Computed values

SiH₂I₂* dissociation to SiHI₂* and H* on the Co/Si-terminated CoSi(100) surface at a preadsorbed Cl coverage of 8.5 nm⁻² (1.17 nm² cell) was studied in harmonic transition-state theory on rev-vdW-DF2 (remark: this method missed its lab check on clean surfaces' barriers; the layer rearranges into a higher form than its reference, and a lower one may exist), where its log10 of the reaction probability per collision from the gas (300 °C, if the layer doesn't block it) equals -15.7.
the reaction H2O* → OH* + H* on Ru(0001) precovered with 1.3 dmbd per nm² (1.59 nm² cell, dmbd: 2,3-dimethylbutadiene) was studied in harmonic transition-state theory on optB88-vdW//rev-vdW-DF2 (remark: the same calculation in rev-vdW-DF2 missed its lab check on clean surfaces' barriers; any barrier to entering the layer is left out), where its log10 of the reaction probability per collision from the gas (300 °C, if the layer doesn't block it) equals -3.2.
Within harmonic transition-state theory on RPBE//rev-vdW-DF2, the reaction Si2Cl6* → 2 SiCl3* on Si-terminated tetragonal MoSi2(112) precovered with 9.7 O per nm² (1.24 nm² cell) (remark: the surface itself rearranges; counts from the reactant's rearranged layer; the top may be too high, as its layer is in a higher form than the reactant's; the search may have missed a lower arrangement of the layer; may include a further rebuilding of the surface; a lower path may have been missed; only an estimate, as no saddle converged; may be too fast, as any rise to the separated fragments isn't counted) is found to have a log10 of the reaction probability per collision from the gas (300 °C, if the layer doesn't block it) of -32.2.
CH₃OH* dissociation to CH₃O* + H* on N(CH₃)₂/Mo(321) with 3.6 N(CH₃)₂ species/nm² (1.11 nm² cell) was studied in harmonic transition-state theory on RPBE//rev-vdW-DF2 (remark: any barrier to entering the layer is left out), where its log10 of the reaction probability per collision from the gas (300 °C, if the layer doesn't block it) equals -12.0.
Within harmonic transition-state theory on rev-vdW-DF2, the reaction AlH3(N(CH3)3)* → AlH2(N(CH3)3)* + H* on Ir(111) precovered with 2.5 Me-amd per nm² (1.61 nm² cell, Me-amd: N,N'-dimethylacetamidinate) (remark: this method missed its lab check on clean surfaces' barriers; may be too fast, as any rise to the separated fragments isn't counted) is found to have a log10 of the reaction probability per collision from the gas (300 °C, if the layer doesn't block it) of 0.0.
Within harmonic transition-state theory on optB88-vdW//rev-vdW-DF2, decomposition of RuF₅* to RuF₄* + F* on Ru/Si-terminated RuSi(110) in the CsCl structure type, preloaded with 6.2 Cl/nm² (0.97 nm² cell) (remark: the same calculation in rev-vdW-DF2 missed its lab check on clean surfaces' barriers; the saddle has no imaginary mode on a rigid slab; the surface itself rearranges; the search may have missed a lower arrangement of the layer; may be too fast, as any rise to the separated fragments isn't counted) is found to have a log10 of the reaction probability per collision from the gas (300 °C, if the layer doesn't block it) of 0.0.
the reaction Si2H6* → SiH3SiH2* + H* on Si-terminated TaSi2(10-12) precovered with 15.7 F per nm² (1.53 nm² cell) was studied in harmonic transition-state theory on optB88-vdW//rev-vdW-DF2 (remark: the same calculation in rev-vdW-DF2 missed its lab check on clean surfaces' barriers; the layer has a lower arrangement that the search missed; the surface itself rearranges; counts from the reactant's rearranged layer; the search may have missed a lower arrangement of the layer; may include a further rebuilding of the surface), where its log10 of the reaction probability per collision from the gas (300 °C, if the layer doesn't block it) equals -6.3.
Within harmonic transition-state theory on rev-vdW-DF2, bond scission in RhCl(PF₃)₂* to give RhCl(PF₃)* and PF₃* on Rh(211) with a pre-existing NH adlayer of density 7.9 nm⁻² (1.78 nm² cell) (remark: this method missed its lab check on clean surfaces' barriers; the saddle has no imaginary mode on a rigid slab; may be too fast, as any rise to the separated fragments isn't counted) is found to have a log10 of the reaction probability per collision from the gas (300 °C, if the layer doesn't block it) of 0.0.
Within harmonic transition-state theory on rev-vdW-DF2, the surface step Cu(dmap)2* → Cu(CH₃N(CH₃)CH₂CH(CH₂)O)(dmap)* + H* on the Al-terminated θ-CuAl₂(001) surface with a precoverage of 2.7 C₂H₅ per nm² (1.83 nm² cell, dmap: 1-dimethylamino-2-propoxide) (remark: this method missed its lab check on clean surfaces' barriers; the surface itself rearranges; may be too fast, as any rise to the separated fragments isn't counted) is found to have a log10 of the reaction probability per collision from the gas (300 °C, if the layer doesn't block it) of 0.0.
Within harmonic transition-state theory on RPBE//rev-vdW-DF2, the reaction Ti(CH3)Cl3* → Ti(CH3)Cl2* + Cl* on Al-terminated Al3Ti(110) precovered with 3.6 CH3CH(CH2)CH3 per nm² (1.4 nm² cell) (remark: the barrier may be too high, as the path starts above the reactants' lowest state; DFT didn't follow the whole path; may be too fast, as any rise to the separated fragments isn't counted) is found to have a log10 of the reaction probability per collision from the gas (300 °C, if the layer doesn't block it) of -27.4.
Within harmonic transition-state theory on optB88-vdW//rev-vdW-DF2, the reaction AlCpI2* → AlCpI* + I* on Al/Co-terminated CoAl(110) (remark: the same calculation in rev-vdW-DF2 missed its lab check on barriers; close to its periodic image, so may depend on the cell's size) is found to have a log10 of the reaction probability per collision from the gas (300 °C) of 0.0.
Within harmonic transition-state theory on RPBE//rev-vdW-DF2, the reaction Ni(iPr-dad)2* → Ni(CH3CH(CH3)NCHCHNC(CH3)CH3)(iPr-dad)* + H* on Ni/Si-terminated NiSi(111) precovered with 2.6 H per nm² (1.54 nm² cell, iPr-dad: 1,4-diisopropyl-1,4-diazabutadiene) (remark: any barrier to entering the layer is left out; may be too fast, as any rise to the separated fragments isn't counted) is found to have a log10 of the reaction probability per collision from the gas (300 °C, if the layer doesn't block it) of -15.7.
the reaction Ti(CH3)Cl3* → Ti(CH2)Cl3* + H* on Si-terminated C54-TiSi2(111) precovered with 5.9 I per nm² (1.36 nm² cell) was studied in harmonic transition-state theory on optB88-vdW//rev-vdW-DF2 (remark: the same calculation in rev-vdW-DF2 missed its lab check on clean surfaces' barriers; the layer has a lower arrangement that the search missed; the surface itself rearranges; may be too fast, as any rise to the separated fragments isn't counted), where its log10 of the reaction probability per collision from the gas (300 °C, if the layer doesn't block it) equals -15.5.
AlCl₃(ads) → AlCl₂(ads) + Cl(ads) on Al-terminated Al₃Ta(110), CH₃O-precovered at 8.6 nm⁻² (1.4 nm² cell) was studied in harmonic transition-state theory on optB88-vdW//rev-vdW-DF2 (remark: the same calculation in rev-vdW-DF2 missed its lab check on clean surfaces' barriers; the saddle has no imaginary mode on a rigid slab; the surface itself rearranges; counts from the reactant's rearranged layer; the top may be too high, as its layer is in a higher form than the reactant's; may be too fast, as any rise to the separated fragments isn't counted), where its log10 of the reaction probability per collision from the gas (300 °C, if the layer doesn't block it) equals -15.3.
Within harmonic transition-state theory on RPBE//rev-vdW-DF2, the reaction SiH3N(CH3)2* → N(CH3)2* + SiH3* on Si-terminated MnP-type RhSi(011) (axes b < a < c) precovered with 3.8 N(CH3)2 per nm² (1.58 nm² cell) (remark: the layer rearranges into a higher form than its reference, and a lower one may exist; any barrier to entering the layer is left out; only an estimate, as no saddle converged; may be too fast, as any rise to the separated fragments isn't counted) is found to have a log10 of the reaction probability per collision from the gas (300 °C, if the layer doesn't block it) of -23.9.
the elementary step SiH₃CH₃* → SiH₂CH₃* + H* on the Si termination of NbSi₂(10-12) at 5.2 nm⁻² I precoverage (1.53 nm² cell) was studied in harmonic transition-state theory on optB88-vdW//rev-vdW-DF2 (remark: the same calculation in rev-vdW-DF2 missed its lab check on clean surfaces' barriers; the surface itself rearranges; the layer rearranges into a higher form than its reference, and a lower one may exist; any barrier to entering the layer is left out), where its log10 of the reaction probability per collision from the gas (300 °C, if the layer doesn't block it) equals -1.0.